Computed values

We ran r2SCAN+rVV10 on the ligand transfer F* + B(CH3)3 → CH3* + BF(CH3)2, which hands CH3 to a top Zr atom (originally bonded to 6 F) on β-ZrF₄ (100) facet (1.54 nm² cell) and found that its new C–Zr bond length in the product is 2.17 Å.